Calculated properties

1. Mg2Zn2Cd2S4TeSe [Cm, monoclinic], superlattice, 2/2 stacking: DFT-r2SCAN average distance between Cd and its 4 nearest neighbours 2.591 Å, average distance between Zn and its 4 nearest neighbours 2.444 Å